DFT results

DFT (r2SCAN) gives an ordered substitutional alloy with Y occupying 1/8 of the Al sites in AlN [P6₃mc] (B4 parent lattice, cell formula Al₇YN₈, cell symmetry P3m1, total charge 0, tensile axis [0001], uniaxial stress conditions) a ΔV/V0 at 1% tensile strain of 0.5 %, a ΔV/V0 at 2.5% tensile strain of 1.4 %, a ΔV/V0 at 5% tensile strain of 2.8 %, a ΔV/V0 at 7.5% tensile strain of 4.4 %, a ΔV/V0 at 10% tensile strain of 6.1 % and a ΔV/V0 at 12.5% tensile strain of 7.9 %. DFT (r2SCAN) predicts that an ordered alloy with Sb on 1 of 16 Si sites in Si [Fd-3m] (neutral Si15Sb cell of symmetry F-43m, in tension along [111], other stresses relaxed) has a ΔV/V0 at 15% tensile strain of 10.5 %, a ΔV/V0 at 16.2% tensile strain of 11.6 %, a ΔV/V0 at 17.5% tensile strain of 12.9 % and a ΔV/V0 at 20% tensile strain of 15.3 %. DFT (r2SCAN) gives Si₃N₄ [P6₃/m] (β-Si₃N₄ type, [21̄1̄3] tension, other stress components relaxed) a ΔV/V0 at 15% tensile strain of 5.2 %, a ΔV/V0 at 17.5% tensile strain of 5.6 %, a ΔV/V0 at 19.2% tensile strain of 5.3 % and a ΔV/V0 at 20% tensile strain of 4.7 %. DFT (r2SCAN) gives Mo [Im-3m] (in shear on (110) along [1-11], other stresses relaxed) a shear-induced dilatation at 18.8% shear strain of 1.3 %, a shear-induced dilatation at 21% shear strain of 1.6 % and a shear-induced dilatation at 24.5% shear strain of 2.0 %.